* rhombohedral CsInI3 [R-3], +1.5% (0001) biaxial strain: MS0 energy relative to the unstrained structure 1.460 meV per atom, average in-plane normal stress (+ tensile, − compressive) 0.333 GPa